Calculated properties

SnNS3 in R-3 | vdW-DF3-opt1 (remark: doubtful: it includes the strain energy of another functional's geometry) | formation energy 0.10 eV/atom
Mg5RhCu in P4/mmm | PET-OMAD-S (machine-learned potential) | bulk modulus 58 GPa
Mo2IrO6 in P-3m1 | r2SCAN (remark: not the ground state) | volume 9.9 Å³/atom
Ag2SnSbSe4 in P2/m, -2.4% biaxial strain in the (001) plane | r2SCAN | longest distance from Se to its first shell of neighbours 2.880 Å | strain normal to the (001) plane 2.630 %